At the HSE12s level, Rb5H3Cl2 (space group C2/m) (remark: doubtful) shows a directional harmonic mean hole mass ⟨1/m_h*⟩⁻¹ of 3.473 m_0. At the PBEsol level, SrPb2Te3 (space group P-3m1) shows a directional harmonic mean hole mass ⟨1/m_h*⟩⁻¹ of 0.231 m_0, a Hill shear modulus of 23.43 GPa, a VRH-averaged elastic modulus E of 59.14 GPa, an elastic modulus C11 of 70.66 GPa and an elastic modulus C12 of 19.59 GPa. At the r²SCAN+D4 level, a freestanding sheet of ordered In0.5Ga0.5Se (space group Pmma) (1 layer) shows a directional harmonic mean hole mass ⟨1/m_h*⟩⁻¹ of 3.620 m_0. According to LDA, SnGeSTe (space group Pm) has a directional harmonic mean hole mass ⟨1/m_h*⟩⁻¹ of 0.248 m_0. At the r²SCAN level, AcLaTl2Te4 (space group P2/m) shows a directional harmonic mean hole mass ⟨1/m_h*⟩⁻¹ of 0.293 m_0, a Hill shear modulus of 16.44 GPa, a VRH-averaged elastic modulus E of 41.54 GPa, a polycrystalline Poisson's ratio ν (Hill average) of 0.263, a polycrystalline longitudinal elastic wave velocity v_l of 2.755 km s⁻¹ and a v_t (polycrystal) of 1.562 km s⁻¹. According to r²SCAN, ordered Al0.4Ga0.6P (space group Imm2) has a directional harmonic mean hole mass ⟨1/m_h*⟩⁻¹ of 0.280 m_0. At the r²SCAN level, CuAlTe2 (space group Fdd2) shows a directional harmonic mean hole mass ⟨1/m_h*⟩⁻¹ of 0.324 m_0. At the HSE06 level, Rb2Pt4Se3S3 (space group P1) shows a directional harmonic mean hole mass ⟨1/m_h*⟩⁻¹ of 1.039 m_0 and a formation energy referenced to the R-3m phases of RbPt2Se3 and RbPt2S3 of 4.243 meV atom⁻¹. At the TM level, Y3Sc2InN6 (space group C2/m) shows a directional harmonic mean hole mass ⟨1/m_h*⟩⁻¹ of 0.464 m_0. According to BLYP, MgZnAg4Si2S8 (space group Amm2) (remark: doubtful) has a directional harmonic mean hole mass ⟨1/m_h*⟩⁻¹ of 1.072 m_0. At the r²SCAN level, Sr4PSbICl (space group P2/m) (remark: doubtful) shows a directional harmonic mean hole mass ⟨1/m_h*⟩⁻¹ of 0.613 m_0. According to HSE06, silver zinc phosphate (space group I-4) (remark: doubtful) has a directional harmonic mean hole mass ⟨1/m_h*⟩⁻¹ of 3.877 m_0. According to r²SCAN+D3(BJ), a freestanding sheet of ZrBrCl (space group R3m) (2 layers) has a directional harmonic mean hole mass ⟨1/m_h*⟩⁻¹ of 0.451 m_0. According to HSE06+D3(BJ), Hf3ZrTi2S4Se8 (space group P1) (remark: doubtful: the cell may not be fully relaxed) has a directional harmonic mean hole mass ⟨1/m_h*⟩⁻¹ of 0.279 m_0. At the r²SCAN level, Cd2Hg4S5Te (space group P3) (remark: doubtful: the gap is so narrow that the bands may be inverted) shows a directional harmonic mean hole mass ⟨1/m_h*⟩⁻¹ of 0.107 m_0. At the MS0 level, Pb6Se5Te (space group P-3m1) (remark: doubtful) shows a directional harmonic mean hole mass ⟨1/m_h*⟩⁻¹ of 0.121 m_0. According to PBEsol, BeZnTeS (space group Cm) (remark: doubtful) has a directional harmonic mean hole mass ⟨1/m_h*⟩⁻¹ of 0.308 m_0. According to PBEsol, Ag3LaGa2O6 (space group C2/m) (remark: doubtful) has a directional harmonic mean hole mass ⟨1/m_h*⟩⁻¹ of 1.567 m_0. According to r²SCAN, SnPb2Mg2Se2Te3 (space group Imm2) has a directional harmonic mean hole mass ⟨1/m_h*⟩⁻¹ of 0.243 m_0. At the r²SCAN level, CsHgBrI2 (space group P21/m) (remark: doubtful) shows a directional harmonic mean hole mass ⟨1/m_h*⟩⁻¹ of 1.998 m_0. At the LDA level, CaMgC3 (space group Pmn21) shows a directional harmonic mean hole mass ⟨1/m_h*⟩⁻¹ of 1.545 m_0, a Hill shear modulus of 27.98 GPa, a VRH-averaged elastic modulus E of 75.11 GPa, an ω_max(Γ) of the simulation cell of 1797 cm^-1, a polycrystalline Poisson's ratio ν (Hill average) of 0.342 and a polycrystalline longitudinal elastic wave velocity v_l of 7.009 km s⁻¹. At the r²SCAN+D3(BJ) level, LaFCl2 (space group Cmcm) shows a directional harmonic mean hole mass ⟨1/m_h*⟩⁻¹ of 1.195 m_0. At the LDA level, SrCaZnN2 (space group I4mm) (remark: doubtful) shows a directional harmonic mean hole mass ⟨1/m_h*⟩⁻¹ of 0.714 m_0. At the r²SCAN+D3(BJ) level, a freestanding sheet of InGaSSe (space group Cm) (1 layer) shows a directional harmonic mean hole mass ⟨1/m_h*⟩⁻¹ of 0.661 m_0.